Computed values

When an adlayer of NO on Al-terminated D023-ZrAl3(110) (1.47 nm² cell) is calculated with rev-vdW-DF2 (remark: at best metastable in rev-vdW-DF2), the work function of the adsorbate-covered surface at 0.7 per nm² is 4.23 eV, the mean atoms-in-molecules (Bader) net charge per adsorbate at 0.7 per square nanometre is -2.33 e, the work function of the adsorbate-covered surface at 2.7 per nm² is 4.29 eV and the mean atoms-in-molecules (Bader) net charge per adsorbate at 2.7 per square nanometre is -2.35 e.